{"compound": "tetragonal TaGaPtO₆", "space_group": "P4₂nm", "method": "r2SCAN", "rms vibrational amplitude of oxygen in the c direction at 298 K [Å]": 0.063, "root mean square atomic displacement (O, ⊥ c, 298 K) [Å]": 0.074}
{"compound": "orthorhombic In₂CaSe₄", "space_group": "Cccm", "method": "r2SCAN+rVV10", "shortest In–Se distance [Å]": 2.56, "shortest Ca–Se distance [Å]": 3.12}